Formula & Space group & Case & Method & Isomer shift δ(¹¹⁹Sn) [mm/s] \\
\hline
rhombohedral Cu$_{2}$SnS$_{4}$ & R$\bar{3}$m, No. 166 & element: Sn & r²SCAN, calibrated & 2.09 \\